Calculated properties

- adatom of vanadium on free-standing monolayer 2H-MoS2: r2SCAN+rVV10 (remark: not checked against measurements) ΔHf(q = 0) vs bcc V 2.46 eV
- substitutional defect Ti_W in an unsupported 2H-WTe₂ sheet one monolayer thick: hybrid DFT (HSE06) (remark: a lower bound, as the guest's own compounds aren't counted; not checked against measurements) E_form (neutral, W-rich, hcp Ti reservoir) -1.15 eV, E_form (neutral, Te-rich, hcp Ti reservoir) -1.54 eV
- F_Se defect in freestanding single-layer 2H-WSe₂ at −2% biaxial strain: rev-vdW-DF2 (remark: a lower bound, as the guest's own compounds aren't counted; not checked against measurements) E^f(q = 0) at the W-rich limit, F chemical potential set by gaseous F₂ -1.33 eV, E^f(q = 0) at the Se-rich limit, F chemical potential set by gaseous F₂ -0.60 eV
- monolayer penta-PdS₂ (free-standing) containing Co_Pd: rev-vdW-DF2 (remark: not checked against measurements) formation energy when neutral (from hcp Co and fcc Pd) 0.50 eV
- isolated Ti adatom on an unsupported TiS₃ monolayer: r2SCAN+rVV10 (remark: depends on the cell's size; the same atoms are lower as another defect; not checked against measurements) formation energy of the neutral defect relative to hcp Ti -0.75 eV, formation energy of the neutral defect under Ti-rich conditions -0.75 eV, formation energy of the neutral defect under S-rich conditions 3.72 eV
- single Al atom adsorbed on free-standing puckered SnS monolayer: rev-vdW-DF2 (remark: not checked against measurements) neutral-state formation energy with face-centred cubic aluminum as the reference phase 1.63 eV
- isolated N adatom on an unsupported GaS monolayer: r2SCAN+rVV10 (remark: the same atoms are lower as another defect; not checked against measurements) ΔHf(q = 0) vs N₂ gas 3.48 eV
- Mn on Pt's site in free-standing monolayer 1T-PtSe2: hybrid DFT (HSE06) (remark: a hybrid suits the metal reservoir poorly; a lower bound, as the guest's own compounds aren't counted; not checked against measurements) E^f[D^0] at the Pt-rich limit, with α-Mn as the Mn reservoir -0.16 eV, E^f[D^0] at the Se-rich limit, with α-Mn as the Mn reservoir -1.71 eV
- substitutional defect P_W in an unsupported 2H-WS₂ sheet one monolayer thick: rev-vdW-DF2 (remark: a lower bound, as the guest's own compounds aren't counted; not checked against measurements) E_f (q = 0), W-rich, μ_P from black P 5.12 eV, E_f (q = 0), S-rich, μ_P from black P 2.63 eV
- Cl on N's site beside a vacancy of N in free-standing monolayer h-BN: r2SCAN+rVV10 (remark: a lower bound, as the guest's own compounds aren't counted; not checked against measurements) E^f(q = 0) at the B-rich limit, Cl chemical potential set by gaseous Cl₂ 5.13 eV, E^f(q = 0) at the N-rich limit, Cl chemical potential set by gaseous Cl₂ 10.51 eV
- Sb on Hf's site in free-standing monolayer 1T-HfS2: rev-vdW-DF2 (remark: a lower bound, as the guest's own compounds aren't counted; not checked against measurements) defect formation energy in the neutral charge state, Hf-rich limit, elemental solid Sb reference 4.81 eV, defect formation energy in the neutral charge state, S-rich limit, elemental solid Sb reference 0.10 eV
- monolayer penta-PdSe₂ (free-standing) containing Fe_Pd: r2SCAN+rVV10 (remark: not checked against measurements) formation energy when neutral (from bcc Fe and fcc Pd) 0.88 eV
- Al_Sn defect in a free-standing SnO monolayer: r2SCAN+rVV10 (remark: a lower bound, as the guest's own compounds aren't counted; not checked against measurements) E^f(q = 0) at the Sn-rich limit, Al chemical potential set by bulk fcc Al -1.34 eV, E^f(q = 0) at the O-rich limit, Al chemical potential set by bulk fcc Al -3.97 eV
- Mn_Mo–H_ad complex in free-standing monolayer 2H-MoTe₂: rev-vdW-DF2 (remark: the same atoms are lower as another defect; its spin or shape changed in this method; not checked against measurements) formation energy when neutral (from α-Mn, H2 gas and bcc Mo) 2.02 eV
- Sb_Se point defect in suspended monolayer 1T-ZrSe₂: r2SCAN+rVV10 (remark: not checked against measurements) ΔHf for q = 0 with solid Sb and solid Se as reservoirs 2.91 eV